Computed values

Formula; Symmetry; System; Theory; CQ(¹¹⁵In) [MHz]; Spin density integrated over the atom's Voronoi cell [electrons]
c-In2O3; -; Ga_In-N_O, charge +2, spin 1/2, on the In site with 6 O at a mean 2.19 Å, about C1 symmetry, nucleus: In with 5 O at 2.16 to 2.18 Å and 1 N at 2.54 Å, 2.54 Å from the atom with the most spin; DD-PBE0 on HSE06 geometries; 167; -0.002
monoclinic InGaZnO4; P2/m, no. 10; substitutional Tc impurity at the Ga site, Ga and Zn ordered in rows, charge +1, spin 3/2, about Cs symmetry, nucleus: In with 6 O at 2.15 to 2.32 Å, 3.72 Å from the atom with the most spin; r2SCAN on HSE06 geometries; 223; 0.005